MgGa2S2Se2 (P1) was studied in PET-OMAD-S (machine-learned potential), where its mean atomic volume equals 23.3 Å3/atom.
Within DFT-PBEsol, Cu2ZnPbTe4 (Fmm2) is found to have a calculated energy gap of 0.00 eV.
Within DFT-r2SCAN, the (10-11) facet of Li2UN2 (P-3m1) (10.5 Å thick layer) is found to have a workfunction of 2.55 eV.
A neutral vacant Si site (Va_{Si}) in Si3As4 (P-43m) (in the arsenic-rich limit, using a cell of 28 atoms) was studied in DFT-PBEsol, where its E_form equals 0.99 eV.
ZrTi3Ru2 (P4/mmm) was studied in DFT-r2SCAN, where its density of states N(E) averaged over approximately EF ± 0.4 eV equals 0.713 states/eV per atom.
The (0 1 0) facet of Mg5Rh6Bi (Cmmm) (13.2 Å thick layer) was studied in DFT-HSE06, where its calculated energy gap equals 0.00 eV.
The (0 1 0) facet of Cs2Se (Fdd2) (9.6 Å thick layer) was studied in DFT-HSE06 (remark: doubtful: it includes the strain energy of another functional's geometry), where its surface energy σ equals 0.04 J m⁻².
Substitutional Hg on the Cu site (Hg_{Cu}) in a sheet of CuC4N2H4Cl2 (substitution level 1/4) was studied in DFT-r2SCAN (remark: doubtful: two programs disagree under PBEsol), where its total spin magnetic moment of the cell equals 3 μB and its highest spin moment of any atom equals 0.620 μB.
Within DFT (LDA), substitutional In on the Sc site (In_{Sc}) (next to 3 As and 2 S) in Sc8As4S3 (C2/m) (6.25% In-doped) is found to have a density of states N(E) averaged over approximately EF ± 0.4 eV of 0.430 states/eV per atom.
Within DFT-HSE06, substitutional Sn on the In site (Sn_{In}) (site 1 of 5) in In5AlP4Sb2 (P1) (substitution level 1/20) is found to have a calculated largest eigenvalue gap in the neighborhood of the Fermi level of 0.538 eV and a calculated E_LUMO − E_HOMO of 0.000 eV.
Within DFT-HSE06, a neutral P-on-In antisite (site 2 of 3) in In2AlP3 (C222) (48-atom cell) is found to have a calculated largest eigenvalue gap in the neighborhood of the Fermi level of 1.170 eV and a calculated E_LUMO − E_HOMO of 0.811 eV.
Within DFT-PBEsol, YZn4In (Cmmm) is found to have a mean atomic volume of 17.9 Å3/atom.
Within PET-OMat-S (machine-learned potential), a neutral vacant Rh site (Va_{Rh}) (site 2 of 2) in ScZrRh6 (P4/mmm) (relative to the pure elements, supercell of 32 atoms) is found to have an E_form of 1.84 eV.
Within DFT-HSE06, neutral antisite Ti on the Mo sublattice (Ti_{Mo}) in TiTaMo2Co12 (P-6m2) (relative to the pure elements, supercell of 48 atoms) (remark: doubtful: it includes the strain energy of another functional's geometry) is found to have an E_form of -1.49 eV.
Within MS0, the (0 1 0) facet of Ag2SiTe3 (Cc) (19.9 Å thick layer) (remark: doubtful: it includes the strain energy of another functional's geometry) is found to have a surface energy σ of 0.31 J m⁻².
Within DFT-r2SCAN, substitutional Ru on the Co site (Ru_{Co}) in C15 NbCo2 (substitution level 1/16) is found to have an a of 6.710 Å, an average nearest-neighbor distance at the 6-coordinate dopant site of 2.420 Å and a relative variation of the volume per atom of 1.593 %.